DFT-PBE gives a 2D sheet of GeAsSe (ΔL/L$_{0}$ = +2% along the in-plane direction orthogonal to a shortest lattice vector, other dimensions clamped) a calculated band gap of 1.67 eV.
PET-OMat-S (machine-learned potential) gives FeCo2Pd4 [R-3m] a shear modulus (Hill average) of 68.23 GPa, a Young's modulus (Hill average) of 179.6 GPa, an elastic constant C11 of 267.1 GPa, an elastic constant C12 of 122.8 GPa, an elastic constant C13 of 95.03 GPa and an elastic constant C33 of 301.6 GPa.
DFT-PBEsol predicts that K$_{4}$GaTaCl$_{12}$ [R$\bar{3}$m] has a density of 2.829 g/cm³, a mean distance to the nearest neighbour of 2.529 Å, a lattice constant a of 6.954 Å and a mean distance from the Ga site to its 6 nearest neighbours of 2.373 Å.
PBE+D3(BJ) gives ordered W$_{0.75}$Mo$_{0.25}$Se$_{2}$ [Pmm2] (under biaxial strain of +2% in the (010) plane, other dimensions fixed) a mean distance to the nearest neighbour of 2.545 Å, a shortest distance from Mo to its first shell of neighbours of 2.542 Å and a longest distance from Mo to its first shell of neighbours of 2.547 Å.